DFT results

| formula | case | method | mean length of its O-Hf bonds to the surface (before the kick) [Å] | O-H bond length within the group (before the kick) [Å] | initial net Bader charge of the group [e] | net atomic charge from Bader analysis of the O atom about to be kicked [e] | average net atomic charge (Bader) per Hf atom bonded to it before the recoil is applied [e] |
|---|---|---|---|---|---|---|---|
| aminated monoclinic HfO2(001), with 3.8 bridging NH2 and 3.8 bridging OH per nm² | recoil ejection of OH from the surface, kick along the outward normal to the group OH as a whole, which has 2 O-Hf bonds to the surface and whose O lies 1.69 Å below the highest atom, 1.06 nm² cell at 0 K | r2SCAN | 2.15 | 1.00 | -0.70 | -1.37 | 2.58 |